Simulation summary

| formula | space group | theory | result |
|---|---|---|---|
| Pd2Sb | Cmc21 | r²SCAN | states at the Fermi level per eV per atom of its element (Pd 4d) 0.15; states at the Fermi level per eV per atom of its element (Sb 5s) 0.054; states at the Fermi level per eV per atom of its element (Sb 5p) 0.28 |
| MgMn6Sn6 | P6/mmm | r²SCAN | states at the Fermi level per eV per atom of its element (Mn 3d) 0.51; states at the Fermi level per eV per atom of its element (Sn 5s) 0.040; states at the Fermi level per eV per atom of its element (Sn 5p) 0.24 |
| La5GeSe4 | I4/m | r2SCAN+rVV10 | states at the Fermi level per eV per atom of its element (La 5d) 0.66; states at the Fermi level per eV per atom of its element (La 4f) 0.14; states at the Fermi level per eV per atom of its element (Ge 4s) 0.003; states at the Fermi level per eV per atom of its element (Ge 4p) 0.18; states at the Fermi level per eV per atom of its element (Se 4p) 0.056 |
| Mg14SiBi | Amm2 | r²SCAN | states at the Fermi level per eV per atom of its element (Si 3p) 0.39; states at the Fermi level per eV per atom of its element (Bi 6s) 0.016; states at the Fermi level per eV per atom of its element (Bi 6p) 0.24 |